Task: estimate the r²SCAN+rVV10//rev-vdW-DF2 result for SiH2I2 adsorbed on Si-terminated CoSi2(111) precovered with 3.4 acac per nm² (1.49 nm² cell, acac: acetylacetonate) (remark: the same calculation in rev-vdW-DF2 missed its lab check on clean surfaces; the surface itself rearranges; the layer rearranges into a lower form than its reference; the layer has a lower arrangement that the search missed; the clean surface's cell may differ in width).
Answer: change in adsorption energy from the clean surface (positive if weaker) 0.17 eV

Task: estimate the r²SCAN-D4/SMD//B3LYP-D4 result for OH⁻-induced splitting of SiF3-Ge(GeH3)3 (SiGe model cluster) at its Si–Ge bond under aqueous conditions (3 extra explicit H2O, [etchant] = 1 M, associative pathway) (remark: this method missed its lab check; no saddle was found, so a constrained structure stands in for it).
Answer: Gibbs energy of the first transition state relative to the separated reactants (Si-O forms and H transfer, 25 °C) 36.0 kJ/mol